Calculations on Li2BeCl4 (I-4) with r2SCAN meta-GGA yield a shear modulus of 10 GPa and a Young's modulus of 26 GPa.

Calculations on Cu2FeF6 (C2/c) with HSE06 hybrid DFT yield a largest atomic moment of 4.10 μB, a magnetisation of 0.00 T and a lead of parallel spins over the best other order of -58 meV per magnetic atom.